Ca2SiO4 (Pbam, no. 55) by DD-RSH-CAM -> calculated energy by which the lowest direct gap exceeds the band gap with the DD-RSH-CAM functional 0.09 eV
LiSi2N3 (Pbcn, no. 60) by hybrid DFT (HSE06) -> formation energy from the elements -1.22 eV/atom
Nb2O4(SeO3) (Cc), no spin by r2SCAN+rVV10 -> formation energy from the elements -2.23 eV/atom
Bi2TeS2 (Pnma) by r2SCAN+rVV10 -> crystal density 7.19 g cm⁻³, cohesive energy of the solid 3.10 eV/atom